Task: estimate the rev-vdW-DF2 result for Sc4InAl2GaN8 (P2/m) (remark: doubtful: it includes the strain energy of another functional's geometry).
Answer: excess enthalpy over a mechanical mixture of P2/m Sc4InAl3N8 and P2/m Sc4InGa3N8 -0.123 meV/atom